Simulation summary

V_O near the a-HfO2/a-SiO2 interface, mixed Hf/Si coordination (1 Hf, 1 Si), 0.3 Å inside a-HfO2 from interface 1, E_F at the top of the a-HfO2 valence band, μ set by molecular O2; HISS (remark: one site in one model; not checked against measurements); defect formation energy in charge state +1 2.89 eV; defect formation energy in charge state 0 5.81 eV
Ru(0001) with adsorbed CH3CNHC; optB88-vdW//rev-vdW-DF2 (remark: the same calculation in rev-vdW-DF2 missed its lab check); ΔE_f (vs. CH4(g), NH3(g), H2(g)) 3.01 eV
Al(N(CH3)2)(dmap) adsorbed on Al-terminated θ-CuAl2(001), dmap: 1-dimethylamino-2-propoxide; r²SCAN+rVV10//rev-vdW-DF2 (remark: the same calculation in rev-vdW-DF2 missed its lab check); formation energy referenced to solid Al and gas-phase CH4, H2O, NH3 and H2 3.59 eV
single F-for-O substitution in an amorphous oxide with cation composition In:Ga:Zn = 5:1:6, at an O site originally bonded to Zn at 1.97 Å, In at 2.05 Å, In at 2.12 Å, Zn at 2.33 Å, Fermi level at the conduction band minimum, against ½F2 and ½O2; HSE06 (relaxed in HSE06) (remark: a learned potential made the glass; not checked against measurements; one site in one model); formation energy in charge state +1 -1.29 eV